First-principles data

HSE predicts that Ba4GeP4 in P-43n has a computed minimum direct energy gap of 1.68 eV.